First-principles data

Sr2Rh3PtSn4 (P-4m2, tetragonal) by r2SCAN => interband ε2 (0.5 eV) 100, interband ε2 (0.75 eV) 52, interband ε2 (1 eV) 30, interband ε2 (1.25 eV) 22, interband ε2 (1.5 eV) 14, interband ε2 (2 eV) 10
Sc6CoBi2 (P-62m, hexagonal) by r2SCAN => interband ε2 (3 eV) 13, interband ε2 (5 eV) 9.3
BaMg2IrGe (P4/mmm, tetragonal) by r2SCAN => interband ε2 (0.5 eV) 5.8, interband ε2 (0.75 eV) 8.1, interband ε2 (1 eV) 11, interband ε2 (1.25 eV) 9.2, interband ε2 (1.5 eV) 10, interband ε2 (2 eV) 13
Hf3NiRh2Al3 (P-62m, hexagonal) by r2SCAN => interband ε2 (0.5 eV) 34, interband ε2 (0.75 eV) 15, interband ε2 (1 eV) 25, interband ε2 (1.25 eV) 37, interband ε2 (1.5 eV) 34, interband ε2 (2 eV) 21